Computed values

r²SCAN predicts that a Ga atom (neighbours O at 1.81, 1.85 and 1.87 Å; H at 1.84 Å; nearest metal Zn at 2.83 Å; 1.79 Å from the defect) at an O vacancy holding one H (charge 0; as H on metal; the missing O was bonded to 2 Ga and 1 Zn; nearest metals Ga at 1.8 Å, Ga at 1.9 Å, Zn at 2.6 Å, Ga at 3.5 Å and Zn at 3.6 Å) in amorphous phase of In-Ga-Zn-O with 1:3:2 cation stoichiometry (remark: a learned potential made the glass; this form is never the stable one in HSE06) has a net s spin on the atom (in its PAW sphere) of 0.043 electrons, a net p spin on the atom (in its PAW sphere) of 0.047 electrons and a net d spin on the atom (in its PAW sphere) of 0.010 electrons.
binary-encounter-Bethe (BEB) theory on Hartree-Fock orbitals with an ωB97M-V threshold gives gaseous POCl (name: chlorooxophosphorus) (remark: not checked against measurements) a total electron-impact ionization cross section at 12 eV of 0.0761 Å², a total electron-impact ionization cross section at 15 eV of 0.625 Å², a total electron-impact ionization cross section at 20 eV of 2.14 Å², a total electron-impact ionization cross section at 30 eV of 4.46 Å², a total electron-impact ionization cross section at 50 eV of 6.47 Å² and a total electron-impact ionization cross section at 70 eV of 6.98 Å².
ωB97M-V/SMD//B3LYP-D4 gives the aqueous cleavage of the B-N bond of B(NH2)(OH)-NHB(NH2)2 (a cluster model of boron nitride) by acid hydrolysis with H3O⁺ (3 extra explicit H2O, [etchant] = 1 M, associative pathway) (remark: this method missed its lab check) a Gibbs energy of the third intermediate relative to the separated reactants (adduct, 25 °C) of -48.5 kJ/mol, a Gibbs energy of the fourth transition state relative to the separated reactants (B-N breaks, 25 °C) of -8.5 kJ/mol and a Gibbs energy of the product complex relative to the separated reactants (25 °C) of -33.4 kJ/mol.
RPBE gives bcc Mo Σ17 (1 $\bar{5}$ 5)/($\bar{7}$ $\bar{1}$ 1) asymmetric grain boundary (61.9°) with interstitial O (rank 51 among 60 sites, lowest MLIP energy first, solute density 0.71 nm⁻²) (remark: not checked against measurements) a segregation energy from its most stable site in bulk Mo (negative if bound) of -0.81 eV.
r2SCAN+rVV10 gives an O dangling bond (backed by one Hf) near the interface of amorphous HfO$_{2}$ on monolayer WS$_{2}$ (1.4 Å into the amorphous HfO2 from interface 1, total charge 0, reaction: O-H + H′2 → O-H′ + HH′) (remark: one path at one site in one model; more than one step, with one saddle converged; not checked against measurements) an energy of the transition state relative to the neutral passivated site alone and H2 in the gas of 1.56 eV.
DFT-LDA predicts that anatase TiO2 with 1 Al for Ti and 1 Cl for O in 16 formula units (lowest arrangement found, stress-free, space group P1, the ideal anatase cell's axes a ≤ b, single domain at 0 K and fixed strain) (remark: the same calculation in r2SCAN+rVV10 missed its lab check; the cell is polar, so this may be a frozen ferroelectric's response) has a permittivity between fields of ±1 MV/cm (along b) of 69.5, a polarization induced by 1 MV/cm (along b, in the stiffer sense) of 5.56 μC/cm², an energy density stored at 1 MV/cm (along b, in the stiffer sense) of 2.66 J/cm³, a polarization induced by 1 MV/cm (along b, in the softer sense) of 6.57 μC/cm² and an energy density stored at 1 MV/cm (along b, in the softer sense) of 3.17 J/cm³.
B2GP-PLYP-D3(BJ)//ωB97X-D3(BJ) predicts that the gas-phase dissociative ionization e⁻ + Ir(C5Me5)(C2H4) → Ir(C5Me5)⁺ + C2H4 + 2 e⁻ (remark: not checked against measurements) has a thermochemical threshold energy at 0 K of 8.77 eV.
LDA on r2SCAN+rVV10 geometries predicts that a short-circuited TiN(111)/Hf$_{0.5}$Zr$_{0.5}$O$_{2}$(001)/TiN(111) capacitor with a polar Pca2_1 film and Ti-terminated electrodes (8 cation planes thick, ordered alloy, rock-salt TiN strained to fit the film, abrupt single-domain model, polarization counted from cubic fluorite, with 1/2 O removed for each outermost cation at its top interface, at the bottom electrode) (remark: the same calculation in r2SCAN+rVV10 missed its lab check; includes any change in the interface's bonding) has a change in the electron barrier on polarization switching (pointing away from the electrode minus toward it) of 0.26 eV.
r²SCAN gives an O atom (bonded to 3 In and 1 Ga; 3.69 Å from the defect) at interstitial H (charge -1; as H on metal; nearest metals In at 1.9 Å, In at 1.9 Å, Zn at 2.7 Å, In at 3.2 Å and In at 3.3 Å) in amorphous phase of In-Ga-Zn-O with 3:2:1 cation stoichiometry (remark: such values missed their lab check; a learned potential made the glass; usually not the lowest form at this charge) a quadrupole coupling C_Q of ¹⁷O of 2.11 MHz and a field-gradient asymmetry η of 0.49.
r²SCAN gives interstitial F in InGaZnO4 (space group P2/m) (with its cations ordered, in its lowest form at each charge) (remark: the same atoms are lower as another defect; the supercell may bias an open shell's anisotropy; not checked against measurements) a slope of the formation energy with tensile biaxial strain in the (001) plane (charge +1, Fermi level at the valence band top) of -160 meV/% and a slope of the formation energy with tensile strain under uniaxial stress along [100] (charge +1, Fermi level at the valence band top) of -39 meV/%.
ωB97M-V//PBE0-D3(BJ) predicts that the gas-phase reaction Al(OiPr)3 → AlH(OiPr)2 + Me2CO (remark: not checked against measurements; the saddle lies below the separated products) has an activation enthalpy at 298 K (one step) of 143.6 kJ/mol, a Gibbs energy of activation at 298 K and 1 bar (one step) of 138 kJ/mol, a Gibbs energy of activation at 500 K and 1 bar (one step) of 133 kJ/mol and a Gibbs energy of activation at 700 K and 1 bar (one step) of 128 kJ/mol.
RPBE//r2SCAN+rVV10 predicts that an inhibitor layer of aniline (bound by aniline → C6H6N* + ½ H2) on Ru(0001) with a (2×2) overlayer of 0.25 ML O in hcp hollow sites (cell footprint 1.76 nm²) (remark: r2SCAN+rVV10 missed its lab check on layers' densities and losses) has a reaction energy per added molecule (from 3.4 to 4 per nm²) of 1.17 eV and a reaction energy per added molecule (from 4 to 4.5 per nm²) of 3.94 eV.